formula & symmetry & theory & result & expt. \\
\hline
SrCaTi₂O₆ & #99 & DFT-r2SCAN & volume 11.8 Å³/atom & - \\
TiO₂ & #137 & DFT (LDA) & theoretical smallest direct gap 2.417 eV & TiO2 (anatase, I41/amd): smallest direct gap 3.5 eV \\
RuNi2Pb & Fm-3m & vdW-DF & volume 15.3 Å³/atom & - \\
Ge₂Sb₂Se₅ & #8 & DFT-r2SCAN & volume 26.7 Å³/atom & - \\